Computed values

According to r²SCAN+rVV10, MoWTeSeS2 (No. 156) has a formation energy from the elements of -0.65 eV/atom.
At the r²SCAN+rVV10 level, IrV2S6 (P-1) shows a formation energy from the elements of -0.83 eV/atom.
According to DFT-r2SCAN, Li2MgZnF6 (R3) has a formation energy from the elements of -3.19 eV/atom.
At the DFT-r2SCAN level, CuAg3F8 (No. 21) shows a formation energy from the elements of -1.38 eV/atom.
At the DFT-r2SCAN level, In3Ag4Ca2 (No. 164) shows a formation energy from the elements of -0.28 eV/atom.
At the DFT-r2SCAN level, CaMgIn4 (Immm) shows a formation energy from the elements of -0.31 eV/atom.
According to DFT-r2SCAN, MnVHf (No. 38) has a formation energy from the elements of -0.13 eV/atom.
At the r²SCAN+U level, Nb2PuBa3O9 (No. 164) shows a formation energy from the elements of -3.27 eV/atom.